Computed values

DFT (r2SCAN) run on A-lanthanum(III) oxide, Co replacing La (CoLa) finished: nearest-neighbor Co-O distance (charge state -3) = 1.85 angstrom, Co displacement from the ideal lattice site, charge state -3 = 1.18 angstrom